Calculated properties

Crystal; Symmetry; Method; Calculated band gap [eV]
Ga38As33; P31m, trigonal; r2SCAN+rVV10; 0.00
K2AgSb; Cmcm, orthorhombic; HSE06; 1.69